Calculated properties

Task: estimate the vdW-DF3-opt1 result for Mg1 Pt2 Sn1 (I4/mmm, No. 139).
Answer: density of electronic states g(E) within roughly 0.2 eV on either side of the Fermi level 0.390 states/eV per atom and ⟨v_F⟩ 8.915 10⁵ m/s

Q: What does hybrid DFT (HSE06) give for Mn1 Pb1 (P2_13, No. 198)?
A: The lowest optical phonon frequency at Γ (imaginary shown as negative) is 23.44 1/cm.